crystal  space group  system  method  remark  result
Mg4Rh3Ni  R-3m  -  N12  -  density of states within about 0.4 eV of the Fermi level 0.609 states/eV per atom
4H-AgI  -  2D slab, 3 layers  DFT-LDA  -  electron affinity 4.35 eV
InSn  Pmmn  (001) facet, 20.1 Å film  r2SCAN+SOC  -  density of states within about 0.2 eV of the Fermi level 0.410 states/eV per atom
Ti₂Pd₃  Cmcm  (100) facet, 21.1 Å film  HSE06 hybrid DFT  -  calculated band gap 0.00 eV
Ca₄N₂ClI  R-3m  -  PET-OMAD-S (machine-learned potential)  -  lowest optical phonon at the zone centre (negative if imaginary) 68.74 cm⁻¹
KNaPuCl₆  Cm  -  r2SCAN meta-GGA  doubtful: the cell isn't fully relaxed  volume 29.4 Å³ per atom
Sr2Au4Ge3Sb  C222  Ca substituting for Sr, 1 in 6  PET-OMAD-S (machine-learned potential)  -  substitution energy 0.27 eV
CaMg₄Ag₂  P4₂/mnm  (001) facet, 6.8 Å film  HSE06 hybrid DFT  doubtful: the k-mesh, or the interpolation on it, may be too coarse  work function 3.45 eV
LaNiSnSi  Cmcm  -  r2SCAN meta-GGA  -  lattice constant a 4.305 Å; lattice constant b 17.78 Å; lattice constant c 4.344 Å; density 6.881 g/cm³; mean distance to the nearest neighbour 2.613 Å; shortest distance between two atoms 2.372 Å
Hf₃Zr₄N₇  R3  point defect O_N (site 2 of 3), 1 in 14  r2SCAN+rVV10  -  density of states within about 0.4 eV of the Fermi level 0.316 states/eV per atom
ScZrSnC  P-6m2  (11-20) surface, 5.0 Å film  r2SCAN+D3(BJ)-ATM  -  density of states within about 0.2 eV of the Fermi level 0.672 states/eV per atom
tetragonal YSi₂  -  -  r2SCAN meta-GGA  -  density of states within about 0.4 eV of the Fermi level 0.424 states/eV per atom